| Formula | Case | Method | Effective coordination number around Ga | Average bond length l$_{av}$ of Ga [angstrom] | Effective coordination number around Hf | Average bond length l$_{av}$ of Hf [angstrom] | Effective coordination number around V | Average bond length l$_{av}$ of V [angstrom] |
|---|---|---|---|---|---|---|---|---|
| Ga- and V-codoped o-HfO$_2$ (Pca2₁), Ga at 9.38% and V at 9.38% of the cation sublattice | stress-free, one quasi-random Hf26Ga3V3O64 cell | r2SCAN+rVV10 | 4.8 | 1.964 | 6.4 | 2.112 | 4.5 | 1.810 |